{"compound": "chlorinated monoclinic HfO2(-111), with 2.3 terminal Cl and 6.9 bridging Cl per nm²", "system": "recoil ejection of O from the surface, kick 50° from the outward normal at a random open azimuth to the O atom, which has 3 O-Hf bonds to the surface and lies 2.20 Å below the highest atom, 1.31 nm² cell at 0 K", "method": "HSE06 on r2SCAN geometries", "remark": "not checked against measurements", "neutral O removal energy at frozen geometry [eV]": 8.88}
{"compound": "SiH2I2(a) → SiHI2(a) + H(a) on Si-terminated t-MoSi2(112) predosed to a coverage of 6.5 Br atoms/nm²", "system": "simulation cell of 1.24 nm² in the surface plane", "method": "RPBE//rev-vdW-DF2", "remark": "the layer has a lower arrangement that the search missed; the surface itself rearranges; the layer rearranges into a higher form than its reference, and a lower one may exist", "transition-state energy relative to the gas-phase reactant [eV]": 2.80}
{"compound": "chlorinated α-Al2O3(0001), with 5.1 terminal Cl and 5.1 bridging OH per nm²", "system": "C atom (in C4H10AlO; bonded to H, O and 2 C) of the adsorbed product of the step O-H* + AlMe2(OiPr) → O-AlMe(OiPr)* + CH4, surface concentration Γ = 0.73 nm⁻²", "method": "HSE06 ΔSCF on r2SCAN+rVV10 geometries", "remark": "not checked against measurements; the product may have lower forms", "shift in carbon 1s binding energy from that of carbon bonded to H, O and 2 C in an isolated AlMe2(OiPr) molecule [eV]": 1.07}
{"compound": "gaseous TaF5(NMe3)", "system": "name: pentafluoro(trimethylamine)tantalum", "method": "G0W0@ωB97X-D3(BJ)//ωB97X-D3(BJ)", "remark": "not checked against measurements", "binding energy of occupied level 7 counted down from the HOMO, degenerate levels counted once [eV]": 14.6, "binding energy of occupied level 8 counted down from the HOMO, degenerate levels counted once [eV]": 15.0, "binding energy of occupied level 9 counted down from the HOMO, degenerate levels counted once [eV]": 15.0, "binding energy of occupied level 10 counted down from the HOMO, degenerate levels counted once [eV]": 15.3, "binding energy of occupied level 11 counted down from the HOMO, degenerate levels counted once [eV]": 15.5, "binding energy of occupied level 12 counted down from the HOMO, degenerate levels counted once [eV]": 16.2}
{"compound": "rock-salt TaC", "space_group": "Fm-3m, cubic", "system": "F_i, lowest-energy structure on the migration pathway", "method": "DFT (r2SCAN)", "remark": "not checked against measurements", "relaxation volume [Å^3]": 13.2}
{"compound": "cubic BAs", "system": "Fe_i, within the relaxation time approximation at 300 K, 1 × 10^20 defects per cm^3, each with charge +1 and 3 unpaired electrons, no scattering by free carriers", "method": "r2SCAN + T-matrix and Boltzmann transport", "remark": "this method missed its lab check on dopants that give free carriers; leaves out scattering by the defect's spin or reorientation; rough, as its electronic state depends on the k-points", "phonon frequency at 50% cumulative lattice thermal conductivity [THz]": 2.3, "phonon mean free path Λ corresponding to a normalized cumulative thermal conductivity of 50% [nm]": 570}
{"compound": "α-cristobalite SiO2(101) at a hydroxyl coverage of 4.9 nm⁻² (one OH per silanol Si)", "system": "reaction O-AlMe(OiPr)* + NH2 → O-AlMe(OCMe2)* + NH3 (hydrogen abstraction by a radical; following O-H* + AlMe2(OiPr) → O-AlMe(OiPr)* + CH4; the grafted Al is bonded to one O and one OH of the surface), periodic cell with a 1.63 nm² cross section", "method": "rev-vdW-DF2//r2SCAN+rVV10", "remark": "not checked against measurements; no other adsorption site was searched", "pre-reaction adsorption energy (negative = energetically favorable) [eV]": -0.77}
{"compound": "NbC", "space_group": "Fm-3m", "system": "Mn on C's site", "method": "DFT (r2SCAN)", "Bader charge on Mn [e]": -0.95, "local magnetic moment on Mn [Bohr magnetons]": 0, "relaxation volume [Å^3]": 7.7, "minimum Mn-Nb distance [Å]": 2.33}
{"compound": "Al2O3 on (001)-oriented Si", "system": "Si atom (bonded to 1 F at 1.60 Å, 1 O at 1.65 Å and 2 Si at 2.31 to 2.33 Å; bonded to the added F; 0.8 Å into the Si from the interface) at a Si dangling bond (backed by two Si and one O) with added F (charge 0; 0.2 Å into the Si from the interface) in a stack", "method": "r2SCAN ΔSCF on HSE06 geometries", "remark": "atoms' shifts narrowly missed their lab check; one small model of the interface; the frozen core made Si's shifts 12% too large in test molecules", "Si 2p binding energy shift with respect to the same atom without the defect [eV]": 0.99}
{"compound": "4H-SiC", "space_group": "P63mc, hexagonal", "system": "Va_Si–C_Si complex, hk configuration on the Si sublattice, M = 2 μB (q = 0) and 3 μB (q = -1), metastable geometry in the 0 charge state", "method": "DFT (r2SCAN)", "remark": "may be a broken-symmetry spin state; the spin is unsure; such barriers missed their lab check, and real ones can be far lower", "classical barrier to hole trapping by the defect in charge state -1, from configuration-coordinate curves [eV]": 0.58, "nonradiative hole capture barrier in the Marcus approximation, charge state -1 before capture [eV]": 0.55}
{"compound": "hexagonal La2O3", "space_group": "P-3m1", "system": "Al on La's site next to Zr on La's site, charge 0, spin 1/2, about Cs symmetry, nucleus: O with 1 Al at 1.78 Å, 1 Zr at 2.34 Å and 2 La at 2.51 Å, 2.34 Å from the atom with the most spin", "method": "r2SCAN on HSE06 geometries", "remark": "this charge is never the stable one; in a test radical the isotropic part was over 25% off the all-electron value", "isotropic part of the ¹⁷O hyperfine tensor [MHz]": -15.4, "¹⁷O anisotropic hfi parameter (A∥ − a)/2 [MHz]": -2.78}
{"compound": "initially bare Si(111), with adatoms and rest atoms (2×2), after adsorbing 2.6 Cl per nm²", "system": "removal of one surface atom as SiCl2(g), 1.53 nm² cell", "method": "RPBE//r2SCAN+rVV10", "remark": "not checked against measurements; a rebuilt layer, which a real surface needn't reach; an upper bound", "E_removal (easiest site found, any ligands from the surface) [eV]": 3.67}
{"compound": "W", "space_group": "Pm-3n, cubic", "system": "I diffusing interstitially, at the energy maximum along the 3D migration pathway, I 10-fold coordinated by W, host W pushed off regular sites", "method": "DFT (r2SCAN)", "lower vibrational energy ħω of I perpendicular to the migration path (host atoms fixed) [meV]": 26, "higher I vibrational frequency ħω normal to the jump path in a rigid host lattice [meV]": 44}
{"compound": "added Au atom in a-HfO2", "system": "total charge +1, sample mean over the set of cells", "method": "PBEsol on r2SCAN geometries", "remark": "not checked against measurements; a learned potential made the glass; may be too low, as a lower state was found; a lower path may be missing", "E_m for migration 10 Å away from the lowest-energy site [eV]": 2.66}
{"compound": "*CH3CH(CH3)OH → *CH3CH(CH2)OH + *H on C2H5*-precovered Ru(0001), 4.9 C2H5* nm⁻²", "system": "simulation cell of 1.02 nm² in the surface plane", "method": "harmonic transition-state theory on r2SCAN+rVV10//rev-vdW-DF2", "remark": "the same calculation in rev-vdW-DF2 missed its lab check on clean surfaces' barriers; the layer has a lower arrangement that the search missed; the search may have missed a lower arrangement of the layer; may be too fast, as any rise to the separated fragments isn't counted", "log₁₀ of the forward rate constant k_f (s⁻¹) at 200 °C": 4.5, "log₁₀ of the forward rate constant k_f (s⁻¹) at 300 °C": 5.8, "log₁₀ of the forward rate constant k_f (s⁻¹) at 400 °C": 6.8}
{"compound": "fourth transition state in the aqueous cleavage of the Si-O bond of SiF-O at a corner of the prism Si6O9, on the edge between its two triangles, whose other corners bear H (a cluster model of SiO2) by HF", "system": "3 further explicit waters, etchant at 1 mol/L, associative path; at this point: Si-O breaks", "method": "B3LYP-D4/C-PCM", "interatomic distance r(Si-O) for the bond to the departing group [Å]": 3.142, "magnitude of the imaginary vibrational frequency [cm^-1]": 36}
{"compound": "reaction Rh(hfac)(CO)2* + O* → Rh(CF3C(O)CC(CF3)O)(CO)2* + OH* on Rh(100)", "system": "hfac: hexafluoroacetylacetonate", "method": "harmonic transition-state theory on rev-vdW-DF2", "remark": "this method missed its lab check on barriers; the barrier may be too low, as DFT didn't follow the whole path", "lg(k_f/s⁻¹) at 200 °C, site-normalised, unit coverages": 1.2, "lg(k_f/s⁻¹) at 300 °C, site-normalised, unit coverages": 3.2, "lg(k_f/s⁻¹) at 400 °C, site-normalised, unit coverages": 4.6, "log10 of the backward rate constant in site⁻¹ s⁻¹ at 300 °C and unit coverages": 4.9}
{"compound": "3-atom titanium nucleus on the surface of monolayer MoSe2", "system": "before reaction with the surface", "method": "rev-vdW-DF2", "remark": "the same calculation in r2SCAN+rVV10 missed its lab check; rests on an intact structure that is metastable against reacting with the surface", "E(heaped or upright) − E(flat-lying) [eV]": 2.30}
{"compound": "Ir(acac)(CO)2* → Ir(CO)2* + acac* on Ir(111)/C2H5 (5.0 C2H5 per nm²)", "system": "1.61 nm² cell, acac: acetylacetonate", "method": "harmonic transition-state theory on rev-vdW-DF2", "remark": "this method missed its lab check on clean surfaces' barriers; DFT didn't follow the whole path; may be too fast, as any rise to the separated fragments isn't counted", "log₁₀ of the forward rate constant k_f (s⁻¹) at 200 °C": -21.4, "log₁₀ of the forward rate constant k_f (s⁻¹) at 300 °C": -15.6, "log₁₀ of the forward rate constant k_f (s⁻¹) at 400 °C": -11.6, "base-10 logarithm of the reaction probability per incident gas molecule at 300 °C, if not blocked by the layer": -23.3}
{"compound": "Al at the Si site in amorphous HfO2 and amorphous SiO2 between TiN(001) electrodes with 1.7 additional O per nm²", "system": "2.9 Å from the electrode's outer plane at interface 2 (with the amorphous SiO2), at a site bonded to 4 O, 8.6×10¹³ per cm²", "method": "DFT (PBEsol)", "remark": "one site in one model", "ΔN_Bader of the electrode due to the defect (positive for electrons gained)": -0.35, "QTAIM atomic charge of Al [e]": 2.53}
{"compound": "a-InGaO (In:Ga = 1:2)", "system": "In atom (with a share of the trapped electrons; neighbours O at 2.12, 2.21, 2.23, 2.34 and 2.41 Å; nearest metal In at 2.78 Å; 2.61 Å from the defect) at interstitial H (charge -1; as a hydroxyl; nearest metals Ga at 2.4 Å, Ga at 2.6 Å, In at 2.6 Å, Ga at 2.7 Å and In at 3.0 Å)", "method": "LAK ΔSCF on r2SCAN geometries", "remark": "not checked against measurements; a learned potential made the glass; metals trap two of the electrons, and in HSE06 such forms are almost never as stable as charge +1; without the cell's charged background, about 0.2 eV higher per unit of positive charge", "E_B(In 3d) − ⟨E_B(In 3d, defect-free film)⟩ [eV]": -0.32}
{"compound": "polar orthorhombic (Pca21) HfO2 with Sr on 6.25% of the cation sites and W on 6.25% of the cation sites", "system": "σ = 0, Hf28Sr2W2O64 SQS (one configuration), monodomain, direction 1 = longest axis, direction 3 = +P defined from the fluorite structure", "method": "hybrid DFT (HSE06)", "remark": "not checked against measurements", "piezoelectric charge constant d33 [pm/V]": -2.1, "piezoelectric charge constant d31 [pm/V]": -9.9, "piezoelectric charge constant d32 [pm/V]": -1.2, "piezoelectric charge constant d15 [pm/V]": -5.8, "piezoelectric charge constant d24 [pm/V]": 5.6, "piezoelectric strain coefficient d33,f of a laterally clamped film, along c [pm/V]": -4.50}
{"compound": "hexafluoroacetylacetone (enol) adsorbed on Ge(100)-(2×1), with one OH and one H on each dimer, and every OH on the same side of the row", "system": "coverage 0.78 per nm², intact", "method": "r2SCAN+rVV10", "remark": "at best metastable, as a reacted form is lower in r2SCAN+rVV10", "Bader net charge on the adsorbed molecule or its fragments [e]": -0.04, "vacuum level shift upon adsorption [eV]": -0.08}
{"compound": "amorphous HfO2/amorphous In3GaZn2O8 heterostructure", "system": "O atom (bonded to 1 H at 0.97 Å, 1 Ga at 1.90 Å and 1 In at 2.21 Å; bonded to the added H; 6.3 Å into the amorphous In3GaZn2O8 from the interface) at W on In's site with added H (charge +4; 4.5 Å into the amorphous In3GaZn2O8 from the interface) in a stack", "method": "HSE06 ΔSCF", "remark": "atoms' shifts narrowly missed their lab check; one small model of the interface; includes a wider rearrangement of the stack", "O 1s binding energy shift with respect to the same atom without the defect [eV]": 2.92}
{"compound": "a-In–Ga–Zn–O with cation ratio In:Ga:Zn = 1:1:2", "system": "O vacancy holding one H (charge 0; as H on metal; the missing O was bonded to 3 In and 1 Zn; nearest metals Zn at 1.9 Å, In at 2.0 Å, In at 2.3 Å, In at 2.6 Å and Zn at 3.7 Å)", "method": "LAK on r2SCAN geometries", "remark": "not checked against measurements; a learned potential made the glass; it may ionize in a larger cell; this form is never the stable one in HSE06", "square root of the second central moment of the full EPR spectrum due to In, Ga and H hyperfine interactions [mT]": 543.2, "overall ESR hyperfine broadening from In, Ga and H nuclei (standard deviation σ, single dominant nucleus excluded) [mT]": 115.1, "normalized participation ratio of the spin density (~160-atom cell)": 0.048}
{"compound": "gaseous GeMeBr", "system": "name: bromo(methyl)germanium", "method": "binary-encounter-Bethe (BEB) theory on G0W0 levels//ωB97X-D3(BJ)", "remark": "not checked against measurements", "total electron-impact ionization cross section at 70 eV [Å²]": 11.6, "total electron-impact ionization cross section at 100 eV [Å²]": 10.8, "total electron-impact ionization cross section at 200 eV [Å²]": 7.96, "total electron-impact ionization cross section at 500 eV [Å²]": 4.42, "total electron-impact ionization cross section at 1000 eV [Å²]": 2.62}
{"compound": "outward diffusion of O at the Si-terminated Mo3Si(110) surface", "system": "1.5 O atoms/nm², from its most stable site 2.15 to 4.3 Å deep to that up to 2.15 Å deep", "method": "r2SCAN+rVV10 on rescaled rev-vdW-DF2 geometries", "remark": "not checked against measurements; not the effective barrier, as the route passes a lower minimum that would trap the atom", "energy of the saddle point relative to the starting site, without zero-point energy [eV]": 0.54}
{"compound": "Si–Ge bond oxidation in Si(GeH3)2(OH)-GeH3 (SiGe cluster model) by aqueous H2SO5", "system": "nonconcerted oxidation, 3 additional explicit H₂O, 1 M preformed etchant complex", "method": "r2SCAN-D4/SMD//B3LYP-D4", "remark": "this method missed its lab check; ωB97M-V's barriers for Ge and SiGe are far above those from measured etch rates", "overall free-energy barrier ΔG‡ (25 °C, largest climb from the reactants or any earlier minimum) [kJ mol⁻¹]": 78.5, "log10 of the per-bond transition state theory rate in s⁻¹ at 25 °C with 1 M preformed etchant complex": -1.0}
{"compound": "amorphous Ga-Zn oxide (Ga:Zn = 1:5)", "system": "Zn atom (bonded to 5 O; 3.38 Å from the defect) at an O vacancy with one H 2.3 Å away (charge -1; as H on metal; the missing O was bonded to 1 Ga and 3 Zn; the metals nearest to the vacant site are Zn at 1.3 Å, Ga at 1.5 Å, Zn at 2.0 Å, Zn at 2.4 Å and Zn at 3.5 Å)", "method": "LAK on r2SCAN geometries", "remark": "such values missed their lab check; a learned potential made the glass; metals trap two of the electrons, and in HSE06 such forms are almost never as stable as charge +1", "⁶⁷Zn quadrupole coupling C_Q (eQV_zz/h) [MHz]": -15.3}
{"compound": "MgZnSe2", "space_group": "P-4m2", "system": "As on Zn's site, an ordered alloy, with the pure elements as reservoirs", "method": "r2SCAN+rVV10 with HSE06 band edges", "remark": "not checked against measurements", "ΔH_f (E_F = E_VBM + E_g/2) [eV]": 2.81, "equilibrium charge state for a mid-gap Fermi level [e]": 1}
{"compound": "amorphous Ga-Zn oxide (Ga:Zn = 5:1)", "system": "O atom (neighbours Ga at 1.90 Å (which has 6 O), Ga at 1.92 Å (5 O), Zn at 2.09 Å (4 O), Ga at 2.13 Å (6 O)), defect-free, quenched sample 7, 1 eV broadening, energy scale calibrated to ZnO's measured peak", "method": "r2SCAN with a full core hole", "remark": "not checked against measurements; a learned potential made the glass", "σ_peak (O K-edge absorption, 1st of 2 peaks) [Mb]": 1.39, "maximum cross-section σ_max of O K-edge absorption peak 2 of 2 [Mb]": 0.83}
{"compound": "MnCl2(10-14)", "system": "reaction Mn(CH3CN)* + CH3CN(g) → Mn(CH3CN)2* at a top Mn atom (originally bonded to 5 Cl), 1.58 nm² cell", "method": "HSE06-D3(BJ)//r2SCAN+rVV10", "remark": "not checked against measurements; a state may be metastable", "ΔE of ligand uptake [eV]": -0.55}